Computed values

With r2SCAN+rVV10 with HSE06 band edges, we obtain for Ga(010)/PbI2 monolayer (remark: this method failed a lab check: a barrier's change between two contacts, against spectra) an n-type SBH of -0.167 eV.
With r2SCAN+rVV10 with HSE06 band edges, we obtain for a face-centered cubic Th(110)/monoclinic BiSe2(100) stack (remark: this method failed a lab check: a barrier's change between two metals on one substrate) an n-type SBH of 0.07 eV and a p-type SBH of 0.64 eV.
Calculations on a tetragonal Sn(110)/orthorhombic ZnAs(001) stack with r2SCAN+rVV10 with HSE06 band edges (remark: this method failed a lab check: a barrier's change between two metals on one substrate) yield an n-type SBH of 0.64 eV and a p-type SBH of 0.27 eV.
Calculations on a tetragonal TaP(001)/cubic SrO(100) stack with r2SCAN+rVV10 with HSE06 band edges (remark: this method failed a lab check: a barrier's change between two metals on one substrate) yield an n-type SBH of 3.38 eV and a p-type SBH of 1.40 eV.
Calculations on Au(110)/PbI2 monolayer with r2SCAN+rVV10 with HSE06 band edges (remark: this method failed a lab check: a barrier's change between two contacts, against spectra) yield an n-type SBH of 0.086 eV.
Calculations on Ag(100)/PbI2 monolayer with r2SCAN+rVV10 with HSE06 band edges (remark: this method failed a lab check: a barrier's change between two contacts, against spectra) yield an n-type SBH of -0.383 eV.
With r2SCAN with HSE06 band edges, we obtain for Pd on Cd2SeTe(001) (remark: this method failed a lab check: a barrier's change between two contacts on one III–V crystal; this method failed a lab check: a barrier's change between two nitrides or other such compounds on Si or Ge) an n-type SBH of 0.19 eV.
With r2SCAN+rVV10 with HSE06 band edges, we obtain for Zr(0001)/Bi2Se3 monolayer (remark: the sheet didn't stay whole; this method failed a lab check: a barrier's change between two contacts, against spectra) an n-type SBH of -0.662 eV.